Calculated properties

[PBEsol] OH-terminated α-cristobalite SiO2(101) with 4.9 single Si-OH groups per nm², band of the bend of OH bonded to Si (mixed with the Si-O stretch of OH bonded to Si; motion of the slab's own bonds; the lower in wavenumber of 2 such; one mode per cell) at the reacting site after the step O-Ru(C5H5)* + H2O → O-Ru(OH)* + CpH (earlier: RuCp2 binds at O-H and loses Cp as CpH), cell area 1.6 nm² (remark: such values missed their lab check in r2SCAN+rVV10; the product may have lower forms): harmonic wavenumber = 868 cm-1